DFT results

PBE predicts that an atomically thin sheet of CuSnO₂ (remark: doubtful) has a density of states within about 0.4 eV of the Fermi energy of 0.346 states/eV per atom. PBEsol gives phosphorus at the antimony position (P_Sb) (next to 2 Fe, 1 Os and 3 Sb) in monoclinic OsFeSb₃As in Pm (doped with 16.7% phosphorus) a density of states within about 0.4 eV of the Fermi energy of 0.442 states/eV per atom. rSCAN gives selenium at the tellurium position (Se_Te) (next to 1 La and 4 Lu) in a sheet of LuLaTe₆ (biaxial strain ε_∥ = +2.4%, Se doping level 16.7%) (remark: doubtful) a density of states within about 0.4 eV of the Fermi energy of 0.242 states/eV per atom. r2SCAN predicts that thiospinel tricobalt tetrasulfide has a density of states within about 0.4 eV of the Fermi energy of 0.674 states/eV per atom. r2SCAN predicts that neutral hydrogen in an interstitial position (Hᵢ) in 1T-niobium disulfide (27-atom supercell at +1% (0001) epitaxial strain) has a density of states within about 0.4 eV of the Fermi energy of 0.349 states/eV per atom. PBE gives tin at the aluminum position (Sn_Al) (site 1 of 2) in rhombohedral Al₄Hf₃C₆ in R3̄m (doped with 25% tin) a density of states within about 0.4 eV of the Fermi energy of 0.083 states/eV per atom. PBEsol gives a neutral nitrogen vacancy (V_N) in rock-salt scandium nitride in Fm3̄m (32-atom supercell) a density of states within about 0.4 eV of the Fermi energy of 0.147 states/eV per atom. PBE gives a neutral Sn vacancy (3-fold site) in Mg2Sn2As3 in R3m (28-atom cell) a density of states within about 0.4 eV of the Fermi energy of 0.348 states/eV per atom.